formula & space group & case & method & remark & result & experiment \\
\hline
K2TaNbO6 & R3m & +2.25% (0001) biaxial strain & LDA & - & computed lowest direct bandgap 2.404 eV & - \\
CrFeB8 & P2/m & -1.2% (001) biaxial strain & GGA-PBEsol & - & volume per atom 7.0 Å3/atom & - \\
TaWGa6 & C2/m & - & SevenNet-l3i5 (machine-learned potential) & without LO-TO splitting & top zone-centre optical mode 210 cm-1 & - \\
WMo3 & Cmmm & - & r²SCAN & - & heat of formation 0.00 eV/atom & - \\
Al2CS & R3m & +1% uniaxial strain along [1-100] & GGA-PBE & - & strain energy 0.812 meV per atom; uniaxial stress σ (positive in tension) 1.857 GPa & - \\
Cu3NbSe3S & R3m & +2% (11-20) biaxial strain & GGA-PBE & - & volume per atom 23.5 Å3/atom & - \\
cubic GeTe & Fm-3m & under biaxial strain of +3% in the (001) plane, other dimensions fixed & GGA-PBEsol & doubtful & strain energy 21.89 meV per atom & - \\
AgGaTe2 & I4/mcm & - & MACE-MPA-0 (machine-learned potential) & - & heat of formation -0.01 eV/atom & AgGaTe2 (I-42d): formation enthalpy = -140.2 kJ/mol \\
SrCaGaTaO6 & I-4 & under biaxial strain of +3.6% in the (001) plane, other dimensions fixed & GGA-PBEsol & - & m_e* 0.64 m₀ & - \\
BiSbO4 & Cmmm & - & vdW-DF-cx & - & lowest zone-centre optic mode frequency (negative when imaginary) -47.09 cm-1 & - \\
Zn2Cd2SeTe3 & R3m & -1.2% (0001) biaxial strain & GGA-PBE & - & lattice parameter a 4.398 Å; c-axis length 44.04 Å; ρ_calc 5.519 g/cc; mean nearest-neighbor separation 2.645 Å; distance from cadmium to the closest atom in its first coordination shell 2.693 Å; longest Cd bond length in the first coordination shell 2.861 Å & - \\
Ti3Co2NiSi3 & Amm2 & - & PW91 & - & computed bandgap 0.00 eV & - \\